{"compound": "Pb2SSe", "space_group": "P4/mmm", "method": "DFT-LDA", "lowest ω_opt(Γ) (< 0 if imaginary) [cm⁻¹]": 24.98}